Simulation summary

rock-salt AgCl [Fm-3m], (110) slab, 11.9 Å thick layer / HSE / ionization potential (IP) 6.7 eV [measured: AgCl (Fm-3m): ionisation energy = 6 eV (photoemission threshold)]